DFT results

We ran r²SCAN+D4 on S3O5F6 (P1, no. 1) and found that its volumetric mass density is 2.36 g/cm3 and its signed distance to the hull of all other phases (positive above) is 70 meV/atom.
We ran r²SCAN+rVV10 on LaNCl (C2/m, no. 12) and found that its volumetric mass density is 4.82 g/cm3, its signed distance to the hull of all other phases (positive above) is 77 meV/atom and its E_coh is 5.49 eV per atom.